- tetragonal Al₃Zr (I4/mmm, tetragonal), 0.2 at.% excess Zr, D023 structure: PBEsol + dilute-defect thermodynamics (remark: the same calculation in r2SCAN missed its lab check on diffusion in compounds; may not be converged with the cell's size) effective activation energy for diffusion along c via the Zr antisite-vacancy pair at 300 °C (formation + migration) 3.34 eV